First-principles data

Task: estimate the r2SCAN+rVV10 result for Rb3Ce2TmS6 (rubidium cerium thulium sulfide) (No. 12).
Answer: electron density of states mass 1.7 m_e, effective density of conduction states at 300 K 5.8e+19 per cm³, distance to the next conduction band of its spin 0.08 eV, hole density of states mass 32 m_e, effective density of valence states at 300 K 4.5e+21 per cm³ and distance to the next valence band of its spin 0.00 eV

Task: estimate the DFT (r2SCAN) result for Sr2Zr3O8 (strontium zirconium oxide) (No. 12).
Answer: electron density of states mass 1.5 m_e, effective density of conduction states at 300 K 4.7e+19 per cm³, distance to the next conduction band 0.25 eV, hole mass 2.9 m_e, hole density of states mass 4.8 m_e and effective density of valence states at 300 K 2.7e+20 per cm³

Q: What does r2SCAN+rVV10 give for tetragonal PbSnF4?
A: The electron density of states mass is 1.3 m_e, the effective density of conduction states at 300 K is 3.9e+19 per cm³, the distance to the next conduction band is 0.00 eV, the hole mass is 2.7 m_e, the hole density of states mass is 9.5 m_e and the effective density of valence states at 300 K is 7.4e+20 per cm³.

Task: estimate the DFT (r2SCAN) result for FrSb(PO4)2 (No. 147).
Answer: electron density of states mass 1.0 m_e, effective density of conduction states at 300 K 2.5e+19 per cm³, distance to the next conduction band 2.73 eV, hole mass 4.3 m_e, hole density of states mass 10 m_e and effective density of valence states at 300 K 8.1e+20 per cm³

Q: What does DFT (r2SCAN) give for Cs3NbH8 (cesium niobium hydride) (No. 8)?
A: The electron density of states mass is 1.5 m_e, the effective density of conduction states at 300 K is 4.4e+19 per cm³, the distance to the next conduction band is 1.97 eV, the hole mass is 7.1 m_e, the hole density of states mass is 10 m_e and the effective density of valence states at 300 K is 7.9e+20 per cm³.

Q: What does DFT (r2SCAN) give for Hf2RuPdSb2 (hafnium ruthenium palladium antimonide) (No. 122)?
A: The electron density of states mass is 1.2 m_e, the effective density of conduction states at 300 K is 3.5e+19 per cm³, the distance to the next conduction band is 0.00 eV, the hole mass is 0.55 m_e, the hole density of states mass is 1.5 m_e and the effective density of valence states at 300 K is 4.8e+19 per cm³.

Task: estimate the r2SCAN+U+rVV10 result for TlCuMn2Cl8 (P-3).
Answer: electron density of states mass 2.9 m_e, effective density of conduction states at 300 K 1.3e+20 per cm³, distance to the next conduction band of its spin 0.05 eV, distance to the conduction bottom of the other spin 3.85 eV, hole mass 3.0 m_e and hole density of states mass 2.6 m_e

Q: What does DFT (r2SCAN) give for Al8SiO14 (Pmc21)?
A: The electron density of states mass is 0.65 m_e, the effective density of conduction states at 300 K is 1.3e+19 per cm³, the distance to the next conduction band is 0.00 eV, the hole mass is 11 m_e, the hole density of states mass is 11 m_e and the effective density of valence states at 300 K is 8.9e+20 per cm³.